Computed values

Crystal; Space group; System; Functional; Result; experiment
Cs4P4S6Si5; I-4, no. 82; -; r²SCAN+rVV10; magnetic moment 0.00 Bohr magnetons per atom; -
NiO; P63/mmc, no. 194; -; r²SCAN+U; "ρ 6.75 g/cm^3; formation energy with respect to competing phases 28 meV atom⁻¹"; NiO (Fm-3m): density = 6.79 g/cm³ (298 K)
Ga6IrPt6Sc4; Im-3m, no. 229; -; r²SCAN; average volume per atom 16.3 A^3/atom; -
IrMnNa2O6; R3, no. 146; transition: Néel; PBE+U linear response; "linear-response Curie–Weiss temperature Θ_CW -603 K; width of the magnon spectrum calculated by linear response 100 meV; spin-wave velocity (linear response) 28.0 km/s"; -
CaEuSi4; I-4m2, no. 119; -; r²SCAN; "maximum atomic magnetic moment μ_max 6.72 μ_B; volume magnetization μ_0M 0.00 T; unsigned degree of spin polarisation at E_F 0.0 %; ferromagnetic stabilization energy relative to the lowest competing magnetic order -4 meV per magnetic atom"; -
F5Fe; I4/m, no. 87; -; r²SCAN+U; "maximum atomic magnetic moment μ_max 2.75 μ_B; volume magnetization μ_0M 0.55 T; unsigned degree of spin polarisation at E_F 90 %; ferromagnetic stabilization energy relative to the lowest competing magnetic order 5 meV per magnetic atom"; -
AuMn2Na3O6; C2/m, no. 12; -; r²SCAN+U+rVV10; average volume per atom 11.6 A^3/atom; -
I5InSi; C2/c, no. 15; -; r²SCAN+rVV10; average volume per atom 41.9 A^3/atom; -
AsClTe; P63mc, no. 186; -; vdW-DF-cx; ρ 5.00 g/cm^3; -
Ca2P2Zn; Cmc21, no. 36; -; r²SCAN; magnetic moment 0.00 Bohr magnetons per atom; -
K2O6ReU; Fm-3m, no. 225; -; r²SCAN; computed bandgap energy 0.00 eV; -
Al3AuTh2; P6/mmm, no. 191; -; r²SCAN; E_form -0.59 eV atom⁻¹; -